Simulation summary

clean Pt(111) vs. amorphous SiO2 with 4.1 OH/nm², initial uptake of (2,4-dimethylpentadienyl)(ethylcyclopentadienyl)ruthenium with no inhibitor, P_prec = 10 Pa
functional: transition-state theory on r²SCAN+rVV10 (no better than guessing on published processes)
remark: this method missed its lab check on sticking probabilities; first steps on ideal surfaces, not a film's selectivity; one patch of a glass that a learned potential made; the limits are for a further step that takes 1 s or no time; the slab has a lower form; this approach missed its lab check on selectivity; uptake on Pt(111) may be too high; uptake on SiO2 is rough
lower bound on the orders of magnitude by which uptake is faster on Pt(111) than on SiO2 at 150 °C: 0.0
log10(uptake rate on Pt(111) / uptake rate on SiO2) at 150 °C, upper limit: 7.8